We ran r²SCAN on the (001) surface of Ni2GeSi [P21/m] (11.3 Å film) and found that its surface energy is 1.55 J/m^2.
We ran r²SCAN on the (010) surface of CdSn5Se6 [C2/m] (12.5 Å film) and found that its surface energy is 0.20 J/m^2.
We ran optB88-vdW on the (10-11) surface of Pt2Ag3 [R-3m] (9.6 Å film) (remark: doubtful: it includes the strain energy of another functional's geometry) and found that its surface energy is 1.46 J/m^2.
When the (110) surface of CoPS [Pmn21] (13.3 Å film) is calculated with r²SCAN, the surface energy is 1.09 J/m^2.
We ran EAM (force field) on the (100) face of AgAu4Pd4 [I4/mmm, #139] (12.7 Å film) and found that its surface energy is 1.50 J/m^2.
When the (001) surface of LaPd4Sn6 [I-42m] (15.0 Å film) is calculated with r2SCAN+D3(BJ), the surface energy is 0.80 J/m^2.
We ran r²SCAN on the (010) face of In5N2P3 [Cm, #8] (3.9 Å film) and found that its surface energy is 0.63 J/m^2.
When the (11-20) face of Al4Cu2Ni3Pt [P3m1, #156] (4.0 Å film) is calculated with GGA-PBEsol, the surface energy is 1.69 J/m^2.
When the (100) face of Al4Ge2RhY2 [I4/mmm, #139] (4.2 Å film) is calculated with r²SCAN, the surface energy is 1.42 J/m^2.
We ran HISS on the (11-20) face of Cr4V3 [R3m, #160] (6.1 Å film) (remark: doubtful: it includes the strain energy of another functional's geometry) and found that its surface energy is 3.59 J/m^2.
When the (110) surface of In2BiO5 [C2/c] (10.0 Å film) is calculated with MACE-MPA-0 (machine-learned potential) (remark: doubtful: the cells may differ in a second way, such as a distortion that only some of them made, so their differences needn't come from the stated change), the surface energy is 1.01 J/m^2.
We ran HSE06 on the (11-20) face of Br6CaCsIn [P312, #149] (10.8 Å film) and found that its surface energy is 0.13 J/m^2.
When the (100) face of CuHfPt2 [I4/mmm, #139] (4.0 Å film) is calculated with PET-MAD-S 1.6 (machine-learned potential), the surface energy is 2.18 J/m^2.
When the (11-20) face of Cl6InNiRb [P312, #149] (9.5 Å film) is calculated with HSE06, the surface energy is 0.18 J/m^2.
When the (11-20) face of InNiO3 [R3c, #161] (7.8 Å film) is calculated with HSE06 (remark: doubtful: it includes the strain energy of another functional's geometry), the surface energy is 0.94 J/m^2.
When the (110) surface of InTeS [P21/c] (8.4 Å film) is calculated with PBEsol+D3(BJ) (remark: doubtful: it includes the strain energy of another functional's geometry), the surface energy is 0.56 J/m^2.
When the (010) face of Ga2NiSc [Cmcm, #63] (9.5 Å film) is calculated with HSE06 (remark: doubtful: it includes the strain energy of another functional's geometry), the surface energy is 1.49 J/m^2.
When the (100) surface of Pt4PdCu4 [I4/mmm] (8.0 Å film) is calculated with EAM (force field), the surface energy is 2.70 J/m^2.
When the (110) face of Ni5Pt [P4/mmm, #123] (3.6 Å film) is calculated with GGA-PBEsol, the surface energy is 2.46 J/m^2.
When the (11-20) surface of PdSnSe2 [R-3m] (3.9 Å film) is calculated with r2SCAN+SOC, the surface energy is 0.29 J/m^2.
We ran HSE06 on the (11-20) face of Ge7Ta10 [P-31m, #162] (7.7 Å film) (remark: doubtful: it includes the strain energy of another functional's geometry) and found that its surface energy is 2.21 J/m^2.
When the (010) face of Nb6Ti2Zr [C2/m, #12] (6.9 Å film) is calculated with PET-MAD-S 1.6 (machine-learned potential), the surface energy is 2.03 J/m^2.
When the (100) face of inverse trirutile O6V2W (9.3 Å film) is calculated with HSE12s (remark: doubtful: it includes the strain energy of another functional's geometry), the surface energy is 1.52 J/m^2.
When the (11-20) face of potassium bismuth sulfide (KBiS2) [P-3m1, #164] (8.1 Å film) is calculated with r²SCAN, the surface energy is 0.35 J/m^2.
We ran BLYP on the (001) face of Ag3Au [Cmcm, #63] (9.4 Å film) (remark: doubtful: it includes the strain energy of another functional's geometry) and found that its surface energy is 0.52 J/m^2.
When the (010) face of Ge4Ti3Zr2 [P21/c, #14] (13.8 Å film) is calculated with HSEsol (remark: doubtful: it includes the strain energy of another functional's geometry), the surface energy is 2.40 J/m^2.
We ran PET-OMat-S (machine-learned potential) on the (110) face of NbPdTi2 [P4/mmm, #123] (6.7 Å film) and found that its surface energy is 1.76 J/m^2.
We ran r2SCAN+rVV10 on the (11-20) face of As2HfNi2 [P-3m1, #164] (7.9 Å film) and found that its surface energy is 1.58 J/m^2.
We ran GGA-PBEsol on the (110) face of IrTiV2 [F-43m, #216] (4.3 Å film) and found that its surface energy is 2.67 J/m^2.
We ran GGA-PBEsol on the (010) face of AgAl3Ti2 [Cmmm, #65] (18.6 Å film) and found that its surface energy is 2.03 J/m^2.
We ran PET-MAD-S 1.6 (machine-learned potential) on the (010) face of Al4Cu2Ti3 [C2/m, #12] (4.2 Å film) and found that its surface energy is 1.68 J/m^2.
When the (101) face of Al6Cu [I4/mmm, #139] (8.4 Å film) is calculated with r²SCAN, the surface energy is 1.19 J/m^2.